[PBEsol+DMFT] MnNiSn (space group P6_3/mmc): largest paramagnetic-state d-shell local moment at long times = 3.410 Bohr magnetons, largest instantaneous d-shell moment m_inst = 3.577 Bohr magnetons
[PBEsol+DMFT] NbCoAl (space group I4mm), W(Nb) center, 1 of 9 replaced: largest paramagnetic-state d-shell local moment at long times = 0.332 Bohr magnetons, largest instantaneous d-shell moment m_inst = 1.742 Bohr magnetons
[PBEsol+DMFT] NiCu2Ru6 (space group Immm): largest paramagnetic-state d-shell local moment at long times = 0.147 Bohr magnetons, largest instantaneous d-shell moment m_inst = 1.589 Bohr magnetons, m*/m_band = 1.274
[PBEsol+DMFT] FeRh2Co (space group I-4m2), neutral Va(Co) center, simulation box of 32 atoms: largest paramagnetic-state d-shell local moment at long times = 2.200 Bohr magnetons, largest instantaneous d-shell moment m_inst = 2.606 Bohr magnetons
[PBEsol+DMFT] Fe2Si (space group P4/mmm): largest paramagnetic-state d-shell local moment at long times = 2.231 Bohr magnetons, largest instantaneous d-shell moment m_inst = 2.554 Bohr magnetons
[PBEsol+DMFT] manganese aluminum boride MAB phase (space group Cmmm): largest paramagnetic-state d-shell local moment at long times = 0.455 Bohr magnetons, largest instantaneous d-shell moment m_inst = 1.865 Bohr magnetons, m*/m_band = 1.624
[PBEsol+DMFT] Hf2TaRu (110) (space group P4/mmm), 4.5 Å thick: largest paramagnetic-state d-shell local moment at long times = 0.064 Bohr magnetons, largest instantaneous d-shell moment m_inst = 1.496 Bohr magnetons, m*/m_band = 1.018
[PBEsol+DMFT] α-V2O5 (space group Pmmn): largest paramagnetic-state d-shell local moment at long times = 0.042 Bohr magnetons, largest instantaneous d-shell moment m_inst = 1.463 Bohr magnetons
[PBEsol+DMFT] Ge2MnSe4 (space group R-3m), Fe substituting for Mn, 1 in 4: largest paramagnetic-state d-shell local moment at long times = 3.874 Bohr magnetons, largest instantaneous d-shell moment m_inst = 4.005 Bohr magnetons
[PBEsol+DMFT] Co2AlGa (space group Fm-3m): largest paramagnetic-state d-shell local moment at long times = 0.172 Bohr magnetons, largest instantaneous d-shell moment m_inst = 1.342 Bohr magnetons, m*/m_band = 1.435
[PBEsol+DMFT] Co2B (dicobalt boride) (space group I4/mcm): largest paramagnetic-state d-shell local moment at long times = 0.454 Bohr magnetons, largest instantaneous d-shell moment m_inst = 1.493 Bohr magnetons
[PBEsol+DMFT] FePt4Pd4 (space group I4/mmm), neutral Va(Pd) center, simulation box of 27 atoms: largest paramagnetic-state d-shell local moment at long times = 2.953 Bohr magnetons, largest instantaneous d-shell moment m_inst = 3.087 Bohr magnetons
[PBEsol+DMFT] ZrCoGe (space group P4/nmm): largest paramagnetic-state d-shell local moment at long times = 0.239 Bohr magnetons, largest instantaneous d-shell moment m_inst = 1.425 Bohr magnetons, m*/m_band = 1.272
[PBEsol+DMFT] NiVO4 (space group Imma): largest paramagnetic-state d-shell local moment at long times = 0.925 Bohr magnetons, largest instantaneous d-shell moment m_inst = 1.430 Bohr magnetons
[PBEsol+DMFT] MnRh2Ga (space group Fm-3m): largest paramagnetic-state d-shell local moment at long times = 3.891 Bohr magnetons, largest instantaneous d-shell moment m_inst = 4.009 Bohr magnetons
[PBEsol+DMFT] FePtCu2 (space group I-4m2), (100) surface, 3.7 Å film: largest paramagnetic-state d-shell local moment at long times = 2.866 Bohr magnetons, largest instantaneous d-shell moment m_inst = 2.968 Bohr magnetons
[PBEsol+DMFT] full-Heusler FeCo2Ga, Pd(Co) center, 1 of 16 replaced: largest paramagnetic-state d-shell local moment at long times = 2.622 Bohr magnetons, largest instantaneous d-shell moment m_inst = 2.814 Bohr magnetons
[PBEsol+DMFT] PdAgTl2Cl6 (space group Fm-3m): largest paramagnetic-state d-shell local moment at long times = 0.274 Bohr magnetons, largest instantaneous d-shell moment m_inst = 1.065 Bohr magnetons
[PBEsol+DMFT] TiTaO4 (space group P2_1/c), neutral Va(Ti) center, simulation box of 36 atoms (remark: doubtful: differences from other cells or methods may come from unequal k-meshes, smearings or other settings): largest paramagnetic-state d-shell local moment at long times = 0.892 Bohr magnetons, largest instantaneous d-shell moment m_inst = 1.379 Bohr magnetons
[PBEsol+DMFT] Mn3Cr5Co4Ge4 (space group P-43m): largest paramagnetic-state d-shell local moment at long times = 2.572 Bohr magnetons, largest instantaneous d-shell moment m_inst = 2.956 Bohr magnetons
[PBEsol+DMFT] Heusler MnCo2Si: largest paramagnetic-state d-shell local moment at long times = 3.304 Bohr magnetons, largest instantaneous d-shell moment m_inst = 3.503 Bohr magnetons
[PBEsol+DMFT] Heusler Co2MnGa, Al(Ga) center, 1 of 8 replaced: largest paramagnetic-state d-shell local moment at long times = 3.274 Bohr magnetons, largest instantaneous d-shell moment m_inst = 3.488 Bohr magnetons
[PBEsol+DMFT] Ga4Fe4N (space group I4/mmm): largest paramagnetic-state d-shell local moment at long times = 1.061 Bohr magnetons, largest instantaneous d-shell moment m_inst = 1.954 Bohr magnetons, m*/m_band = 2.209
[PBEsol+DMFT] full-Heusler MnCo2Al (110), 8.0 Å thick: largest paramagnetic-state d-shell local moment at long times = 3.493 Bohr magnetons, largest instantaneous d-shell moment m_inst = 3.664 Bohr magnetons